DFT results

Crystal & Space group & System & Functional & Remark & Result \\
\hline
cubic Y2O3 & Ia-3 & Ir on Y's site, on the 8a site with 6 O neighbours at a mean 2.28 Å & r²SCAN & this charge state isn't settled & nearest-neighbor Ir-O distance (charge state -3) 2.01 Å; distance of the Ir atom from the lattice site, charge -3 1.30 Å \\
GaInO₄Zn & R3m, #160 & point defect Ir_In & HSE & - & nearest-neighbor Ir-O distance (charge state +3) 1.93 Å; distance of the Ir atom from the lattice site, charge +3 0.06 Å \\